rhombohedral gallium antimonide(10-11) surface (R-3m, No. 166), 11.1 Å film / DFT (PBEsol) / surface energy σ: 0.87 J m⁻²
tetragonal CoFe4Si(110) surface (P4/mmm, No. 123), 7.9 Å film / N12 (remark: doubtful: it includes the strain energy of another functional's geometry) / surface energy σ: 2.36 J m⁻²
trigonal Al2Nb3ZrC2(11-20) surface (P3m1, No. 156), 6.3 Å film / PET-OMAD-S (machine-learned potential) / surface energy σ: 2.47 J m⁻²
NiAuSn2 (Pmmn), (100) surface, 3.8 Å film / r2SCAN meta-GGA / surface energy σ: 0.75 J m⁻²
tetragonal Ni2MgP2(100) surface (I4/mmm, No. 139), 7.6 Å film / r2SCAN meta-GGA / surface energy σ: 1.17 J m⁻²
Co3PdNi (R3m), (11-20) surface, 8.9 Å film / HSE06 hybrid DFT (remark: doubtful: it includes the strain energy of another functional's geometry) / surface energy σ: 1.30 J m⁻²
lacunar spinel GaV4Se8(001) surface (F-43m, No. 216), 15.1 Å film / r2SCAN meta-GGA / surface energy σ: 0.30 J m⁻²
cubic IrRuMgGe(110) surface (F-43m, No. 216), 4.3 Å film / r2SCAN meta-GGA / surface energy σ: 1.72 J m⁻²